Computed values

formula; space group; case; method; distance from Gd to O (the 3 nearest O) [Å]; stretching force constant between Gd and O (the 3 nearest O) [eV/Å²]; distance from Gd to O (the 4th nearest O) [Å]; stretching force constant between Gd and O (the 4th nearest O) [eV/Å²]; distance from Gd to O (the 5th nearest O) [Å]; stretching force constant between Gd and O (the 5th nearest O) [eV/Å²]
indium gallium zinc oxide; #160; Gd(Ga) defect, ordered cell, neutral defect; HSE06; 2.12; 11.6; 2.19; 6.7; 2.21; 6.5